* MgZn<sub>13</sub> intermetallic (Fm-3c): r2SCAN principal component of the electric field gradient at the magnesium site 0.00 ×10²¹ V/m²